Simulation summary

compound & system & method & remark & transition level above valence band of Si (-1/-2) [eV] \\
\hline
single Si vacancy in the near-interface region of Si$_4$O$_5$N$_2$ on (001)-oriented Si & d = 3.4 Å into Si from interface 1, 4 bonded Si neighbours & DFT-r2SCAN & one site in one model; one charge is only metastable; a nearby site is lower; a lower state of another sort isn't counted; not converged with the cell's size; the same calculation in HSE06 missed its lab check & 0.82 \\